ωB97M-V//ωB97X-D3(BJ) predicts that gaseous RhCp(C2Me2)(CO) (name: (2-butyne)(carbonyl)(cyclopentadienyl)rhodium) has a C 2p weight in the excess-electron MO of the rearranged anion of 67 %, a Rh 4d weight in the excess-electron MO of the rearranged anion of 28 % and a r_rms of the excess-electron orbital (rearranged anion) of 2.2 Å.